Computed values

Task: estimate the r2SCAN result for a N–O defect pair (N$_{P}$–O$_{P}$) in zinc-blende indium monophosphide (charge -1, C1 but nearly Cs symmetry).
Answer: mean distance from O to 3 In neighbours (for the defect's O, 64-site cell, one k-point) 2.182 Å, mean distance from N to 3 In neighbours (for the defect's N, 64-site cell, one k-point) 2.213 Å and net spin moment 0 μB